Computed values

orthorhombic BaSrZr2O6 (Amm2) / rigid-ion Morse (force field) (remark: doubtful) / Voigt–Reuss–Hill shear modulus 101.7 GPa / isotropic Young's modulus in the Voigt–Reuss–Hill (VRH) scheme 256.9 GPa / ν_VRH 0.263 / longitudinal sound speed in the polycrystalline material 7.427 km/s / polycrystalline transverse sound velocity 4.211 km/s / Debye temperature from elastic constants 570.6 K
La2Ag2ZnSn (Pc) / PET-OMat-S (machine-learned potential) / Voigt–Reuss–Hill shear modulus 18.28 GPa / isotropic Young's modulus in the Voigt–Reuss–Hill (VRH) scheme 49.33 GPa
cubic FeAu7 (Fm-3m) / PET-OMat-S (machine-learned potential) (remark: not the ground state) / Voigt–Reuss–Hill shear modulus 13.91 GPa / isotropic Young's modulus in the Voigt–Reuss–Hill (VRH) scheme 40.36 GPa / C11 145.7 GPa / C12 131.1 GPa / C44 21.40 GPa / ν_VRH 0.451
cubic Al3Ni (Pm-3m) / EAM (force field) / Voigt–Reuss–Hill shear modulus 41.26 GPa / isotropic Young's modulus in the Voigt–Reuss–Hill (VRH) scheme 108.6 GPa / C11 138.2 GPa / C12 78.55 GPa / C44 51.29 GPa / ν_VRH 0.316 [measured: Al3Ni (Pnma): Young's modulus 143 GPa]